compound  space group  theory  magnetic moment per atom [μ_B/atom]
hexagonal Zr3Ru3GeAs2  P-62m  r2SCAN meta-GGA  0.0
rhombohedral Tc2BH  R-3m  r2SCAN meta-GGA  0.0
trigonal NaLa3I4  P-3m1  r2SCAN meta-GGA  0.0
Zr2TlN  P63/mmc  r2SCAN meta-GGA  0.0